Computed values

formula  symmetry  functional  result
Ba2U(SH)S4  Cmc21  HSE06 hybrid DFT  calculated VBM–CBM gap 2.34 eV
monoclinic CuRbSe3Te  P2_1/m, #11  r2SCAN+rVV10  calculated band-gap energy (incl. SOC) 0.00 eV
monoclinic CsH5O8P2  P2_1/c, #14  r2SCAN meta-GGA  shortest H–O bond length 1.01 Å; shortest P–O bond length 1.51 Å; shortest Cs–O bond length 3.19 Å
Zr4PTe4  C2/m  r2SCAN+rVV10  elastic stiffness constant C44 37.2 GPa; elastic stiffness constant C55 41.6 GPa; elastic stiffness constant C66 54.3 GPa; elastic stiffness constant C15 -1.4 GPa; elastic stiffness constant C25 -9.8 GPa; elastic stiffness constant C35 20.8 GPa
monoclinic AsFeP  P2_1/c, #14  r2SCAN meta-GGA  bulk modulus K 167 GPa
tetragonal sodium europium copper fluoride NaEuCu2F8  I422, #97  r2SCAN meta-GGA  effective density of states in the valence band at 300 K 7.2e+20 per cm³; separation of the two highest valence bands in the VBM spin channel 0.00 eV; splitting between the highest spin-up and highest spin-down valence states 0.12 eV
cubic intermetallic Zr6Pt7Ga16  Fm-3m, #225  r2SCAN meta-GGA  elastic stiffness constant C11 202 GPa; elastic stiffness constant C12 102 GPa; elastic stiffness constant C44 55.6 GPa
rhombohedral strontium zirconium phosphide SrZrP2  R3m, #160  r2SCAN meta-GGA  maximum ρλ over the transport axes 217 ×10⁻¹⁶ Ω m²